Simulation summary

PBEsol on rescaled r²SCAN geometries predicts that a freestanding 1.12 nm (101) film of Al2Cu [I4/mcm] (atomic layers: 18, termination: Al on Cu (both surfaces), as-cut outer layer spacing: 0.34 Å, adsorbate: H (ordered, top surface), coverage: 4.3 atoms/nm², temperature: 300 K, current direction: [010]) (remark: not checked against measurements; for the clean film: partly reconstructed from the ideal cut) has a ballistic conductance relative to the clean film along the same crystal direction of 0.850.